Computed values

Within r2SCAN+rVV10, the reaction Nb-O + H2 → Nb-H + H-O of one molecule with one Nb-O bond in glassy Nb$_2$O$_5$ (at the saddle point for breaking a typical 1.89 Å bond between the Nb under attack (7 O neighbors) and the leaving O (2 Nb neighbors, bond angle 139°)) (remark: a learned potential made the glass; other bonds change too; reducing the cations instead may be far more favourable; the attacked bond doesn't fully break) is found to have a Bader effective charge of the Nb being attacked of 2.76 e, a Bader charge on the leaving O atom of -1.18 e, a Bader charge of the molecule's attacking hydrogen of -0.29 e and a Bader charge of the transferred hydrogen of 0.45 e.